lithium copper manganese oxide (LiCuMn2O4) [P-1, No. 2], (001)-plane biaxial strain: -3.6%, cell clamped out of plane by PBE -> net magnetic moment μ 1.00 μB per atom
Sm-Pd-Ga compound SmPd2Ga2 [I4/mmm, No. 139], (110)-plane biaxial strain: +2%, cell clamped out of plane by LDA (VWN) -> net magnetic moment μ 1.20 μB per atom